{"formula": "α-cristobalite SiO2(101) with 4.9 single silanols per nm²", "case": "band of the bend of OH bonded to Si (mixed with the Si-O stretch of OH bonded to Si; one mode per cell) at the reacting site after the step O-HfCl3* + H2Se → O-HfCl2(SeH)* + HCl (earlier: HfCl4 binds at O-H and loses Cl as HCl), 1.6 nm² cell", "xc": "HSE06-D3(BJ)", "remark": "not checked against measurements; the product may have lower forms", "infrared intensity (per cell, field normal to the surface) [km/mol]": 1.4}